DFT results

Formula  System  Method  Remark  Result
perovskite-structured NaNbO3  stress-free, space group Cc  r2SCAN+rVV10  not checked against measurements; functionals give different space groups  effective coordination number of Nb 5.4; maximum displacement d_max of Nb from its ideal site 0.22 Å; maximum displacement d_max of O from its ideal site 0.40 Å
niobium-doped monoclinic Hf0.5Zr0.5O2, S.G. P21/c, cation-site fractions 12.5% Nb and 3.12% compensating vacancies  stress-free, one quasi-random Zr14Hf13Nb4O64 cell  r2SCAN+rVV10  -  effective coordination number of Nb 5.6; mean Nb bond length 2.001 Å; effective coordination number of Hf 6.8; mean Hf bond length 2.124 Å; effective coordination number of Zr 6.7; mean Zr bond length 2.136 Å
nonpolar orthorhombic Pbcn HfO2 co-doped with 12.5% Nb on the cation sublattice and 6.25% N on the anion sublattice  stress-free, one quasi-random Hf28Nb4O60N4 cell  r2SCAN+rVV10  -  effective coordination number of Nb 5.2; mean Nb bond length 1.991 Å; effective coordination number of Hf 5.8; mean Hf bond length 2.082 Å; effective coordination number of O 2.9; mean O bond length 2.076 Å
tetragonal (P42/nmc) ZrO2 with Nb on 6.25% of the cation sites and N on 3.12% of the anion sites  stress-free, one quasi-random Zr30Nb2O62N2 cell  r2SCAN+rVV10  -  effective coordination number of Nb 4.4; mean Nb bond length 1.949 Å; effective coordination number of Zr 6.6; mean Zr bond length 2.154 Å; effective coordination number of O 3.2; mean O bond length 2.144 Å